compound & space group & functional & remark & energy of mixing from Ca3SeC3 and Ca3SeSi3 in the Cmmm structure [meV/atom] \\
\hline
C1 Ca3 Se1 Si2 & No. 65 & TPSS & doubtful: it includes the strain energy of another functional's geometry & 4.725 \\